Calculated properties

According to r2SCAN on HSE06 geometries, substitutional Sc on the Si site (Sc_Si) in 4H-SiC (4H polytype, charge 0, spin 1/2, on the quasi-cubic site of Si, about Cs symmetry, nucleus: C with 4 Si at 1.90 to 1.93 Å, 3.18 Å from the atom with the most spin) has a net spin on the atom (in its Voronoi cell) of 0.034 electrons.

According to r2SCAN on HSE06 geometries, La on Hf's site next to Mg on Hf's site in HfO2 (space group Pca21) (charge 0, spin 1/2, about C1 symmetry, nucleus: La with 8 O at 2.19 to 2.99 Å, part of the defect, 4.04 Å from the atom with the most spin) (remark: the electron may be partly the host's own) has a net spin on the atom (in its Voronoi cell) of 0.001 electrons.

According to DFT-HSE06, a F–Te defect pair (F_i–Te_Si) in c-Si (charge 0, spin 1/2, about C3v symmetry, nucleus: Si with 4 Si at 2.36 Å, 4.49 Å from the atom with the most spin, mean of 3 alike) (remark: the cell is far too small for this state; sensitive to the k-mesh) has a net spin on the atom (in its Voronoi cell) of 0.004 electrons and a net s spin on the atom (in its PAW sphere) of 0.003 electrons.